Simulation summary

BaAl₂Si₂ in Cmcm, at the r2SCAN equilibrium geometry, lattice constants ordered a < c < b; HSE06; ballistic-limit conductance per cross-sectional area, current crossing the (111) plane 0.134 ×10¹⁵ S/m²
Zr3Cu2Zn in Fd-3m, r2SCAN structure; LAK; ballistic-limit conductance per cross-sectional area, current crossing the (001) plane 0.411 ×10¹⁵ S/m²; ballistic-limit conductance per cross-sectional area, current crossing the (110) plane 0.408 ×10¹⁵ S/m²; ballistic-limit conductance per cross-sectional area, current crossing the (111) plane 0.413 ×10¹⁵ S/m²
Pd₇P₃ in R3̄, DFT-r2SCAN optimised crystal structure; LAK; ballistic-limit conductance per cross-sectional area, current crossing the (0001) plane 0.377 ×10¹⁵ S/m²; ballistic-limit conductance per cross-sectional area, current crossing the (101̄0) plane 0.326 ×10¹⁵ S/m²; ballistic-limit conductance per cross-sectional area, current crossing the (112̄0) plane 0.324 ×10¹⁵ S/m²; ballistic-limit conductance per cross-sectional area, current crossing the (101̄1) plane 0.362 ×10¹⁵ S/m²
BaSi in Cmcm, r2SCAN structure, axes c < a < b; PBEsol; ballistic-limit conductance per cross-sectional area, current crossing the (001) plane 0.198 ×10¹⁵ S/m²; ballistic-limit conductance per cross-sectional area, current crossing the (100) plane 0.103 ×10¹⁵ S/m²; ballistic-limit conductance per cross-sectional area, current crossing the (010) plane 0.0717 ×10¹⁵ S/m²; ballistic-limit conductance per cross-sectional area, current crossing the (110) plane 0.104 ×10¹⁵ S/m²; ballistic-limit conductance per cross-sectional area, current crossing the (101) plane 0.170 ×10¹⁵ S/m²; ballistic-limit conductance per cross-sectional area, current crossing the (011) plane 0.189 ×10¹⁵ S/m²
SrPdIn in Pnma, r2SCAN-optimized geometry with lattice parameters b < a < c; PBEsol; ballistic-limit conductance per cross-sectional area, current crossing the (111) plane 0.468 ×10¹⁵ S/m²
L10 PdZn in P4/mmm, r2SCAN structure; PBEsol; ballistic-limit conductance per cross-sectional area, current crossing the (001) plane 0.925 ×10¹⁵ S/m²; ballistic-limit conductance per cross-sectional area, current crossing the (100) plane 0.623 ×10¹⁵ S/m²; ballistic-limit conductance per cross-sectional area, current crossing the (110) plane 0.533 ×10¹⁵ S/m²; ballistic-limit conductance per cross-sectional area, current crossing the (101) plane 0.698 ×10¹⁵ S/m²; ballistic-limit conductance per cross-sectional area, current crossing the (111) plane 0.660 ×10¹⁵ S/m²
hcp Zn in P6₃/mmc; r2SCAN (remark: not checked against measurements); ballistic-limit conductance per cross-sectional area, current crossing the (0001) plane 0.836 ×10¹⁵ S/m²; ballistic-limit conductance per cross-sectional area, current crossing the (101̄0) plane 0.709 ×10¹⁵ S/m²; ballistic-limit conductance per cross-sectional area, current crossing the (112̄0) plane 0.758 ×10¹⁵ S/m²; ballistic-limit conductance per cross-sectional area, current crossing the (101̄1) plane 0.766 ×10¹⁵ S/m²; direction-averaged specific Sharvin conductance 0.794 ×10¹⁵ S/m²
YNi4Si in Cmmm, r2SCAN structure, axes c < a < b; r2SCAN + SOC; ballistic-limit conductance per cross-sectional area, current crossing the (111) plane 0.658 ×10¹⁵ S/m²
Zr₂InN in P6₃/mmc, DFT-r2SCAN optimised crystal structure; LAK; ballistic-limit conductance per cross-sectional area, current crossing the (0001) plane 0.411 ×10¹⁵ S/m²; ballistic-limit conductance per cross-sectional area, current crossing the (101̄0) plane 0.411 ×10¹⁵ S/m²; ballistic-limit conductance per cross-sectional area, current crossing the (112̄0) plane 0.407 ×10¹⁵ S/m²; ballistic-limit conductance per cross-sectional area, current crossing the (101̄1) plane 0.421 ×10¹⁵ S/m²
Cu₂Al₃ in P3̄m1; r2SCAN (remark: not checked against measurements); ballistic-limit conductance per cross-sectional area, current crossing the (0001) plane 0.543 ×10¹⁵ S/m²; ballistic-limit conductance per cross-sectional area, current crossing the (101̄0) plane 0.565 ×10¹⁵ S/m²; ballistic-limit conductance per cross-sectional area, current crossing the (112̄0) plane 0.558 ×10¹⁵ S/m²; ballistic-limit conductance per cross-sectional area, current crossing the (101̄1) plane 0.559 ×10¹⁵ S/m²; direction-averaged specific Sharvin conductance 0.540 ×10¹⁵ S/m²
AgAuZn₂ in Fm3̄m, DFT-r2SCAN optimised crystal structure; r2SCAN + SOC; ballistic-limit conductance per cross-sectional area, current crossing the (001) plane 0.861 ×10¹⁵ S/m²; ballistic-limit conductance per cross-sectional area, current crossing the (110) plane 0.848 ×10¹⁵ S/m²; ballistic-limit conductance per cross-sectional area, current crossing the (111) plane 0.878 ×10¹⁵ S/m²
NbNiP₂ in Pnma, r2SCAN-optimized geometry with lattice parameters b < a < c; PBEsol; ballistic-limit conductance per cross-sectional area, current crossing the (001) plane 0.259 ×10¹⁵ S/m²; ballistic-limit conductance per cross-sectional area, current crossing the (100) plane 0.311 ×10¹⁵ S/m²; ballistic-limit conductance per cross-sectional area, current crossing the (010) plane 0.297 ×10¹⁵ S/m²; ballistic-limit conductance per cross-sectional area, current crossing the (110) plane 0.312 ×10¹⁵ S/m²; ballistic-limit conductance per cross-sectional area, current crossing the (101) plane 0.312 ×10¹⁵ S/m²; ballistic-limit conductance per cross-sectional area, current crossing the (011) plane 0.294 ×10¹⁵ S/m²